DFT results

According to DFT (r2SCAN), Y6ZrO12 (R-3) has an enthalpy of formation of -3.58 eV atom⁻¹.